{"formula": "SrAuP", "sg": "Cmc2₁", "xc": "PBEsol", "cell length a [Å]": 5.977, "b-axis length [Å]": 7.665, "lattice parameter c [Å]": 6.250, "ρ [g/cm^3]": 7.320, "mean NN distance [Å]": 2.614, "shortest nearest-neighbor distance [Å]": 2.387}
{"formula": "Mn₃Ni", "sg": "P6₃/mmc", "xc": "r2SCAN", "electronic density of states near the Fermi level (within about 0.2 eV) [states/eV per atom]": 0.614}
{"formula": "arsenic(III) selenide", "sg": "P3̄m1", "case": "freestanding sheet, layer count 2", "xc": "HSE06+D3", "mean NN distance [Å]": 2.632, "z_max − z_min of the atomic positions [Å]": 15.99, "mean interlayer distance [Å]": 9.611}
{"formula": "InAlS₃", "sg": "P6₃/mmc", "case": "V_In[0] center, 30-atom supercell, referenced to the pure elements", "xc": "PBEsol", "remark": "doubtful", "formation enthalpy [eV]": 4.94}
{"formula": "ordered Hg₀.₆Zn₀.₄Se₀.₄Te₀.₆ (010) surface", "sg": "Cm", "case": "6.5 Å thick film", "xc": "PBEsol", "conduction band minimum below the vacuum level [eV]": 4.07}
{"formula": "MgPdNiIn", "sg": "F-43m", "xc": "BLYP", "polycrystalline Poisson's ratio ν (Hill average)": 0.376}
{"formula": "PtTe2", "sg": "P-3m1", "case": "Ca substituting for Pt, 1 in 18", "xc": "r2SCAN", "electronic density of states near the Fermi level (within about 0.4 eV) [states/eV per atom]": 0.320}
{"formula": "Sc3Zn4Al2", "sg": "C2/m", "case": "(010) surface, 4.3 Å film", "xc": "r2SCAN", "remark": "doubtful: the cells may differ in a second way, such as a distortion that only some of them made, so their differences needn't come from the stated change", "electronic density of states near the Fermi level (within about 0.2 eV) [states/eV per atom]": 0.850}
{"formula": "ordered In₀.₇₅Al₀.₂₅As₀.₅Sb₀.₅", "sg": "Pmm2", "case": "P_Sb center (next to 4 In), 1 in every 8 substituted", "xc": "r2SCAN", "calculated widest DOS gap near the Fermi level E_F [eV]": 0.312, "calculated electronic gap between occupied and empty levels [eV]": 0.312}
{"formula": "iron monoboride", "sg": "Cmcm", "case": "Ni_Fe center, 1 in every 12 substituted", "xc": "MS0", "remark": "doubtful: it includes the strain energy of another functional's geometry", "substitution energy [eV]": 0.25}
{"formula": "Pd2AgCu3", "case": "(101) film, about 8 Å thick ({310} on the underlying cubic axes)", "xc": "HISS", "work function Φ [eV]": 4.36}
{"formula": "MnPt₅Ni₆ (010) surface", "sg": "Cmmm", "case": "16.8 Å thick film", "xc": "PBEsol", "electronic density of states near the Fermi level (within about 0.2 eV) [states/eV per atom]": 1.577, "spin polarization near the Fermi level [%]": -23.55, "max. atomic spin moment m_s [Bohr magnetons]": 3.328}